First-principles data

With DFT (r2SCAN), we obtain for MnPt2Zn8 [Immm] a field gradient Vzz (Pt) of 16.8 ×10²¹ V/m² and a field gradient's asymmetry (Pt) of 0.60.